Calculated properties

crystal & space group & functional & remark & formation energy [eV/atom] & lab value \\
\hline
NbCuSn & P63/mmc & LDA & doubtful: it includes the strain energy of another functional's geometry & -0.03 & - \\
Sr2PdAgP2 & P-6m2, No. 187 & SCAN & doubtful: it includes the strain energy of another functional's geometry & -1.00 & - \\
CoAuBi3 & P2_1/m, No. 11 & HSE06 & - & 0.19 & - \\
Zn2CdAl3Bi3Te3 & Cm, No. 8 & r²SCAN & - & -0.28 & - \\
L12 Fe3Ga & - & RPA@PBEsol & doubtful: it includes the strain energy of another functional's geometry & -0.20 & - \\
Zr2VB4 & Immm & PBEsol & - & -0.73 & - \\
Hf3ScTi4As4 & I4mm, No. 107 & HSE06 & - & -1.06 & - \\
Sr2SbSnBi & P21/m & PBEsol & - & -0.62 & - \\
PdZnSb2 & P-3m1 & r²SCAN & - & -0.24 & - \\
ordered ZrS0.4Se1.2Te0.4 & P3m1, No. 156 & r2SCAN+rVV10 & - & -1.53 & - \\
KRbIn2As2O & Cm & LDA & doubtful: it includes the strain energy of another functional's geometry & -0.82 & - \\
Sn2ZnO3 & C2/m, No. 12 & PBEsol & - & -1.09 & - \\
LuWN3 & R3c, No. 161 & SCAN & doubtful: it includes the strain energy of another functional's geometry & -1.09 & - \\
chalcopyrite AgAlSe2 & - & PBEsol & - & -0.57 & - \\
GaAl2N2P & P2_1, No. 4 & PBEsol & - & -0.85 & - \\
Be3Cd3SeTe5 & P3m1 & r²SCAN & - & -0.43 & - \\
Sc3Ru2Al & P4/mmm, No. 123 & rev-vdW-DF2 & doubtful: it includes the strain energy of another functional's geometry & -0.61 & - \\
La2ScZn & P4mm, No. 99 & N12 & - & -0.11 & - \\
Cs2KRhH6 & Fm-3m, No. 225 & r2SCAN+rVV10 & - & -0.41 & - \\
CaAl2O4 & P2_1/m, No. 11 & HSE06 & - & -3.16 & CaAl2O4 (orthorhombic): formation enthalpy -2326 kJ/mol \\
Ba2LaRuO6 & R-3, No. 148 & HSE06 & not the ground state & -2.46 & - \\
ordered Sr0.5Ca0.5O & Pnma, No. 62 & SevenNet-0 (machine-learned potential) & - & -2.78 & - \\
Y2SnN & R-3m, No. 166 & HSE06 & doubtful: it includes the strain energy of another functional's geometry & -1.26 & - \\
Ga3AlBP5 & Imm2 & LDA & - & -0.31 & - \\